Simulation summary

Task: estimate the transition-state theory on optB88-vdW//r²SCAN+rVV10 result for the reaction O-H* + SiHCl3 → O-SiHCl2* + HCl on a-Al2O3 (7.2 OH/nm²) (10 Pa gas pressure, 1.11 nm² cell) (remark: r2SCAN+rVV10 missed its lab check on sticking probabilities; one patch of a glass that a learned potential made; other bonds change too; the slab has a lower form).
Answer: log10 of the reverse rate constant in s⁻¹ (250 °C) 5.1 and log10 of the reaction probability per collision (250 °C) 0.0

Q: What does PBE0-D3(BJ)//ωB97X-D3(BJ) give for the gas-phase dissociative electron attachment e⁻ + CoH → Co + H⁻ (remark: not checked against measurements)?
A: The thermochemical threshold energy at 0 K is 1.91 eV.